Simulation summary

tetragonal RuWV4 [P4/mmm, No. 123]
functional: DFT-HSE06
remark: doubtful: it includes the strain energy of another functional's geometry
ΔEf: -0.3 eV/atom